Within r²SCAN+rVV10, the 180° DW on (31-40) in wurtzite-type CuBr (an IDB* with a kink every 3½ cells, whose step moves those kinks, at -3% biaxial strain across the polar axis) (remark: this method missed its lab check) is found to have an expansion across the wall of -15 pm.

Within r²SCAN+rVV10, the 180° DW on (31-40) in wurtzite-type InN (an IDB* with a kink every 3½ cells, whose step moves those kinks, at +4% biaxial strain across the polar axis) (remark: this method missed its lab check; one structure has almost no gap) is found to have an expansion across the wall of 6 pm.